We ran r²SCAN on LaRe2Si2C (space group P4/mmm) (no spin) and found that its formation energy is -0.42 eV per atom.
We ran r2SCAN+rVV10 on BiMnSe2Br (space group Pnma) and found that its volume is 25.5 Å³ per atom.
We ran r²SCAN on CoMn2F6 (space group P-31m, No. 162) and found that its magnetic moment is 0.00 μB per atom.
When PrMgCo4 (space group F-43m) is calculated with r²SCAN, the density is 7.34 g/cm³ and the energy above competing phases is 119 meV/atom.